{"formula": "trigonal Pd2AlSi2", "sg": "P-3m1, no. 164", "xc": "MACE-MPA-0 (machine-learned potential)", "remark": "without LO-TO splitting", "top zone-centre optical mode [cm^-1]": 270}